Ag1 Al1 Se1 Te1(102) surface [I212121]; r²SCAN+rVV10; surface energy: 0.5 J m-2
Bi1 Li1 Se2 [P3m1]; HSE06; smallest vertical energy difference, up to 5 eV, between the electron band and the next band near the conduction band edge in HSE06: 1.55 eV
As1 Au2 Sb1 Te2 [P21]; strained cells' stresses (r²SCAN+rVV10); longitudinal modulus C_L as entered in AMSET: 61 GPa
Ca1 Pb5 [Cmmm]; r2SCAN; volumetric mass density: 9.78 g cm⁻³; signed distance to the hull of all other phases (positive above): 50 meV/atom; cohesive energy E_c: 2.92 eV per atom; D(E_F): 0.47 per eV per atom